With HISS, we obtain for amorphous InGaZnO4 with an O vacancy, quenched at a rate of 3 K/ps (168-atom sample no. 3, Fermi level at the conduction band minimum, against ½O2) (remark: a learned potential made the glass; not checked against measurements) a formation energy E^f[X^q] of the lowest-energy site, q = +2 of 2.96 eV and a formation energy E^f[X^q] of the lowest-energy site, q = 0 of 2.73 eV.

With HISS, we obtain for hydrogen interstitial (H_i) in amorphous In-Ga oxide with In:Ga = 3:1 (180-atom sample no. 8, Fermi level at the conduction band minimum, against ½H2) (remark: a learned potential made the glass; not checked against measurements) a formation energy E^f[X^q] of the lowest-energy site, q = +1 of -1.32 eV and a lowest formation energy over sites at charge -1, considering only hydride configurations at -1 of 0.89 eV.

With hybrid DFT (HSE06), we obtain for interstitial H in amorphous In-Zn oxide (In:Zn = 1:2) (156-atom sample no. 6, Fermi level at the conduction band minimum, against ½H2) (remark: a learned potential made the glass; not checked against measurements; the trap may ionise in a larger cell; includes a lasting rearrangement of the glass) a formation energy E_f at the most favorable site for OH with two neighboring trapped electrons at charge -1 of 0.74 eV.

With hybrid DFT (HSE06), we obtain for V_O defect in amorphous In-Ga-Zn oxide, In/Ga/Zn = 1/4/1 (174-atom sample no. 7, Fermi level at the conduction band minimum, against ½O2) (remark: a learned potential made the glass; not checked against measurements) a formation energy E^f[X^q] of the lowest-energy site, q = +2 of 2.96 eV and a formation energy E^f[X^q] of the lowest-energy site, q = 0 of 2.85 eV.

Calculations on V_O defect in amorphous In-Ga-Zn oxide, In/Ga/Zn = 1/3/6 (154-atom sample no. 2, Fermi level at the conduction band minimum, against ½O2) with HSE06 (relaxed in HSE06) (remark: a learned potential made the glass; not checked against measurements) yield a formation energy E^f[X^q] of the lowest-energy site, q = 0 of 2.63 eV.

Calculations on V_O defect in amorphous In-Ga-Zn oxide, In/Ga/Zn = 2/1/1 (mean over samples, Fermi level at the conduction band minimum, against ½O2) with hybrid DFT (HSE06) (remark: a learned potential made the glass; not checked against measurements) yield a formation energy E^f[X^q] of the lowest-energy site, q = +2 of 1.80 eV and a formation energy E^f[X^q] of the lowest-energy site, q = 0 of 2.34 eV.

With HSE06 (relaxed in HSE06), we obtain for O-site vacancy in 1:5 Ga:Zn amorphous oxide (cation atomic ratio) (150-atom sample no. 5, Fermi level at the conduction band minimum, against ½O2) (remark: a learned potential made the glass; not checked against measurements) a formation energy E^f[X^q] of the lowest-energy site, q = +2 of 3.11 eV and a formation energy E^f[X^q] of the lowest-energy site, q = 0 of 2.85 eV.

Calculations on interstitial hydrogen in amorphous indium gallium zinc oxide (In:Ga:Zn = 4:1:1) (174-atom sample no. 4, Fermi level at the conduction band minimum, against ½H2) with HSE06 (relaxed in HSE06) (remark: a learned potential made the glass; not checked against measurements) yield a formation energy E^f[X^q] of the lowest-energy site, q = +1 of -1.53 eV and a lowest formation energy over sites at charge -1, considering only hydride configurations at -1 of 0.69 eV.

Calculations on O-site vacancy in 1:3 In:Zn amorphous oxide (cation atomic ratio) (153-atom sample no. 1, Fermi level at the conduction band minimum, against ½O2) with DD-PBE0 (remark: a learned potential made the glass; not checked against measurements) yield a formation energy E^f[X^q] of the lowest-energy site, q = +2 of 2.68 eV and a formation energy E^f[X^q] of the lowest-energy site, q = 0 of 2.48 eV.

With hybrid DFT (HSE06), we obtain for interstitial hydrogen in amorphous indium gallium zinc oxide (In:Ga:Zn = 1:1:2) (162-atom sample no. 1, Fermi level at the conduction band minimum, against ½H2) (remark: a learned potential made the glass; not checked against measurements) a formation energy E^f[X^q] of the lowest-energy site, q = +1 of -0.84 eV and a lowest formation energy over sites at charge -1, considering only hydride configurations at -1 of 0.62 eV.

With HISS, we obtain for interstitial H in amorphous In-Ga-Zn oxide (In:Ga:Zn = 2:1:3) (162-atom sample no. 3, Fermi level at the conduction band minimum, against ½H2) (remark: a learned potential made the glass; not checked against measurements) a formation energy E^f[X^q] of the lowest-energy site, q = +1 of -0.79 eV and a lowest formation energy over sites at charge -1, considering only hydride configurations at -1 of 0.32 eV.

Calculations on interstitial H in amorphous In2O3 (180-atom sample no. 1, Fermi level at the conduction band minimum, against ½H2) with hybrid DFT (HSE06) (remark: a learned potential made the glass; not checked against measurements; includes a lasting rearrangement of the glass) yield a formation energy E_f at the most favorable site for OH with two neighboring trapped electrons at charge -1 of 0.50 eV.

With DFT (r2SCAN), we obtain for V_O defect in amorphous In-Ga-Zn oxide, In/Ga/Zn = 2/1/2 (161-atom sample no. 7, Fermi level at the conduction band minimum, against ½O2) (remark: a learned potential made the glass; not checked against measurements; corrected for the glass's own relaxation) a formation energy E^f[X^q] of the lowest-energy site, q = +2 of 1.69 eV.

Calculations on hydrogen interstitial (H_i) in amorphous Ga-Zn oxide with Ga:Zn = 1:2 (156-atom sample no. 2, Fermi level at the conduction band minimum, against ½H2) with DFT (r2SCAN) (remark: a learned potential made the glass; not checked against measurements; includes a lasting rearrangement of the glass) yield a formation energy E_f at the most favorable site for OH with two neighboring trapped electrons at charge -1 of 0.43 eV.

Calculations on hydrogen interstitial (H_i) in amorphous In-W oxide with In:W = 14:1 (156-atom sample no. 1, Fermi level at the conduction band minimum, against ½H2) with DD-PBE0 (remark: a learned potential made the glass; not checked against measurements; includes a lasting rearrangement of the glass) yield a formation energy E_f at the most favorable site for OH with two neighboring trapped electrons at charge -1 of 0.17 eV.

Calculations on interstitial hydrogen in amorphous indium gallium zinc oxide (In:Ga:Zn = 2:3:1) (mean over samples, Fermi level at the conduction band minimum, against ½H2) with HSE06 (relaxed in HSE06) (remark: a learned potential made the glass; not checked against measurements) yield a formation energy E^f[X^q] of the lowest-energy site, q = +1 of -1.00 eV and a lowest formation energy over sites at charge -1, considering only hydride configurations at -1 of 0.54 eV.